Calculations on F8In2Ta (No. 12) with r2SCAN+rVV10 yield a N(E) within ~0.4 eV of E_F of 0.051 states/eV per atom.